Computed values

Y₂ScCrS₆ (space group P2₁/c)
functional: DFT-r2SCAN
C46: 0.2 GPa

La₅IrS₄ (space group I4/m)
functional: r²SCAN+rVV10
number of 5d electrons per lanthanum atom in filled states: 2.0
La 5d-band center vs. E_F (occupied states): -3.05 eV
number of 4f electrons per lanthanum atom in filled states: 0.2
La 4f-band center vs. E_F (occupied states): -2.53 eV
number of 5d electrons per iridium atom in filled states: 8.0
Ir 5d-band center vs. E_F (occupied states): -2.66 eV

PtAu₄ (space group I4/m)
functional: DFT-r2SCAN
remark: metallic, and in good metals electrons carry most of the heat
κ_e (Wiedemann–Franz, 300 K): 260 W/m·K
Pugh ratio (K/G): 6.75
longitudinal speed of sound: 3.31 km s⁻¹
S-wave velocity V_S: 1.16 km s⁻¹
Debye velocity: 1.32 km s⁻¹
Θ_D: 153 K
theoretical minimum κ_L: 0.47 W/m·K

Cs₂Li₃GaO₄ (space group Ibam)
functional: DFT-r2SCAN
energy spacing of the two uppermost valence bands: 0.00 eV

Sc₃ZrO (space group Cm)
functional: DFT-r2SCAN
incompressibility K: 89.8 GPa

LiCr₂TaO₆ (space group R3)
functional: r²SCAN+U
abs(m_spin) on Cr (SOC): 2.40 μB

La₂Pd₄PtGe₃ (space group P4̄m2)
functional: DFT-r2SCAN
total DOS at the Fermi energy calculated with SOC: 0.56 per eV per atom

SrIrCu (space group Imma)
functional: DFT-r2SCAN
net magnetization: 0.1 μ_B/atom